Ir3Si [I4/mcm], rhodium atom occupying an iridium lattice site (13-fold site), 1 of 24 replaced; r²SCAN+SOC; near-Fermi-level density of states (DOS, window half-width ≈ 0.4 eV): 0.559 states/eV per atom